- ZrSiC2 (P63mc), -2.25% uniaxial strain along [0001], other dimensions held: r2SCAN lowest ω_opt(Γ) (< 0 if imaginary) 19.34 1/cm, average high-frequency dielectric constant 12.06, directionally averaged long-wavelength refractive index 3.473
- NaLiV₄O₈ (F4̄3m, cubic): PET-OMat-S (machine-learned potential) lowest ω_opt(Γ) (< 0 if imaginary) -824.9 1/cm
- BiSbSe₃ (Cm, monoclinic): PET-MAD-S 1.6+D3(BJ) (machine-learned potential) lowest ω_opt(Γ) (< 0 if imaginary) 43.60 1/cm
- Pb₃Cd₃STe₅ (Pmmm, orthorhombic): SevenNet-0 (machine-learned potential) lowest ω_opt(Γ) (< 0 if imaginary) -112.5 1/cm
- rutile (titania), -3% biaxial strain in the (001) plane, other dimensions held: PBEsol lowest ω_opt(Γ) (< 0 if imaginary) 51.74 1/cm
- K₃Na₃Cu₆As₄ (Cm, monoclinic): PET-OMat-S (machine-learned potential) lowest ω_opt(Γ) (< 0 if imaginary) 42.24 1/cm
- Li₂AuGa (F4̄3m, cubic), at 10 GPa: r2SCAN lowest ω_opt(Γ) (< 0 if imaginary) 168.0 1/cm
- Sc₂InAlN₄ (C2/m, monoclinic): PBE lowest ω_opt(Γ) (< 0 if imaginary) 143.2 1/cm, average high-frequency dielectric constant 8.455, directionally averaged long-wavelength refractive index 2.908
- SrHfNi4Si4 (C2/m): MACE-MPA-0 (machine-learned potential) lowest ω_opt(Γ) (< 0 if imaginary) 76.40 1/cm
- ScNiSb (F4̄3m, cubic), on the lattice of HoNiSb: MACE-MPA-0 (machine-learned potential) lowest ω_opt(Γ) (< 0 if imaginary) 158.0 1/cm
- CdCrSi (C2, monoclinic): SevenNet-l3i5 (machine-learned potential) lowest ω_opt(Γ) (< 0 if imaginary) 43.50 1/cm
- wurtzite SiGe (P63mc), -2% uniaxial strain along [1-100]: LDA lowest ω_opt(Γ) (< 0 if imaginary) 71.35 1/cm
- RuCuAl2 (P4/mmm): PBEsol lowest ω_opt(Γ) (< 0 if imaginary) 145.0 1/cm
- Ti2CoAl (P4/mmm): MACE-MPA-0 (machine-learned potential) lowest ω_opt(Γ) (< 0 if imaginary) 74.37 1/cm
- ordered ZnTe₀.₅Se₀.₅ (P3m1, trigonal): MACE-MPA-0 (machine-learned potential) lowest ω_opt(Γ) (< 0 if imaginary) 34.08 1/cm
- Ta₂NbN₃ (Pmm2, orthorhombic): PET-OMat-S (machine-learned potential) lowest ω_opt(Γ) (< 0 if imaginary) 105.2 1/cm